## tetragonal HfIrCuSn intermetallic (I-4m2, No. 119)
PBEsol results
softest optical mode frequency at q = 0 (negative if unstable): 90.24 cm-1

## LuScNb2O8 (Cm)
HSE06 results
softest optical mode frequency at q = 0 (negative if unstable): 66.44 cm-1

## ZnSnBr6 (R-3)
PET-MAD-S 1.6+D3(BJ) (machine-learned potential) results
softest optical mode frequency at q = 0 (negative if unstable): 40.44 cm-1

## Sn2ClF5 (I4mm)
PBEsol results
softest optical mode frequency at q = 0 (negative if unstable): -42.94 cm-1
relative permittivity ε$_r$ (electronic contribution, averaged over directions): 2.914
mean long-wavelength refractive index: 1.707
birefringence Δn (n$_e$ − n$_o$): 0.188

## orthorhombic In$_3$AlNSb$_3$ (Amm2, No. 38), +1.5% shear strain between [010] and [001]
PET-OMAD-S (machine-learned potential) results
softest optical mode frequency at q = 0 (negative if unstable): 23.47 cm-1

## monoclinic ordered Sc$_{0.5}$Ga$_{0.5}$N (P2/m, No. 10), -1.2% biaxial strain in the (100) plane
PET-OMAD-S (machine-learned potential) results
softest optical mode frequency at q = 0 (negative if unstable): 110.5 cm-1

## trigonal ZnGa$_2$GeO$_6$ (P-3m1, No. 164)
rVV10 results
softest optical mode frequency at q = 0 (negative if unstable): 44.37 cm-1

## tetragonal ScSi$_2$NbO$_8$ (I-4m2, No. 119)
r2SCAN results
softest optical mode frequency at q = 0 (negative if unstable): 137.7 cm-1
orientation-averaged phonon thermal conductivity at 300 K: 15.91 W/mK
phonon thermal conductivity κ$_{ph}$ in the plane normal to c at 300 K: 15.14 W/mK
c-axis lattice thermal conductivity at 300 K: 17.45 W/mK
isotropic average of the lattice thermal conductivity tensor at 300 K in the absence of isotopic disorder: 15.95 W/mK

## orthorhombic SnSi$_4$C (Imm2, No. 44)
HSE06 results
softest optical mode frequency at q = 0 (negative if unstable): 76.54 cm-1

## cubic titanium trialuminide (Pm-3m, No. 221), at 12 GPa
HISS results
softest optical mode frequency at q = 0 (negative if unstable): 317.6 cm-1

## tetragonal magnesium platinum silicide MgPtSi (P4/nmm, No. 129)
PET-OMAD-S (machine-learned potential) results
softest optical mode frequency at q = 0 (negative if unstable): 48.05 cm-1

## In3GaSe3S (Cm), at 6 GPa
PET-MAD-S 1.6+D3(BJ) (machine-learned potential) results
softest optical mode frequency at q = 0 (negative if unstable): 42.84 cm-1

## tetragonal ordered Mg$_{0.2}$Cd$_{0.8}$Te (I-4m2, No. 119)
r2SCAN results
softest optical mode frequency at q = 0 (negative if unstable): 29.92 cm-1
relative permittivity ε$_r$ (electronic contribution, averaged over directions): 6.877
mean long-wavelength refractive index: 2.623

## tetragonal AlHf$_2$Ti intermetallic (P4/mmm, No. 123), on the lattice of HgHf2Ti
r2SCAN results
softest optical mode frequency at q = 0 (negative if unstable): 84.53 cm-1

## trigonal ordered HgSe$_{0.625}$Te$_{0.375}$ (P3m1, No. 156)
Stillinger-Weber (force field) results
softest optical mode frequency at q = 0 (negative if unstable): 15.15 cm-1

## rhombohedral ordered Mg$_{0.5}$Hg$_{0.5}$S (R-3m, No. 166), +1% biaxial strain in the (0001) plane
r2SCAN results
softest optical mode frequency at q = 0 (negative if unstable): 83.88 cm-1
relative permittivity ε$_r$ (electronic contribution, averaged over directions): 5.282
mean long-wavelength refractive index: 2.298
birefringence Δn (n$_e$ − n$_o$): 0.805

## hexagonal BaCd$_2$ intermetallic (P6/mmm, No. 191)
HSE06 results
remark: doubtful: it relaxed to a cell whose proportions differ from the given one's by over 8%
softest optical mode frequency at q = 0 (negative if unstable): 74.37 cm-1

## cubic tungsten germanide WGe (P2$_1$3, No. 198), -4.5% uniaxial strain along [111]
HSEsol results
softest optical mode frequency at q = 0 (negative if unstable): 65.46 cm-1

## tetragonal BaZnGa$_2$Al intermetallic (I-4m2, No. 119)
SevenNet-0 (machine-learned potential) results
softest optical mode frequency at q = 0 (negative if unstable): 41.11 cm-1

## orthorhombic H$_5$NBr$_2$ (Imm2, No. 44), at 2 GPa
HSE06+D3 results
softest optical mode frequency at q = 0 (negative if unstable): 76.69 cm-1

## Li3VSe2Te2 (Cmm2), on the lattice of Li3NbSe2Te2
r2SCAN results
softest optical mode frequency at q = 0 (negative if unstable): 37.09 cm-1

## Au2AgNiIn2 (P-4m2)
HSE06 results
softest optical mode frequency at q = 0 (negative if unstable): 56.57 cm-1

## SrCaO2 (R-3m), -3% biaxial strain in the (11-20) plane
r2SCAN results
softest optical mode frequency at q = 0 (negative if unstable): 148.6 cm-1
orientation-averaged phonon thermal conductivity at 300 K: 11.53 W/mK
phonon thermal conductivity κ$_{ph}$ in the plane normal to c at 300 K: 11.72 W/mK
c-axis lattice thermal conductivity at 300 K: 11.14 W/mK
isotropic average of the lattice thermal conductivity tensor at 300 K in the absence of isotopic disorder: 11.64 W/mK

## BaPdAlSi2 (I4mm)
SevenNet-l3i5 (machine-learned potential) results
softest optical mode frequency at q = 0 (negative if unstable): 84.47 cm-1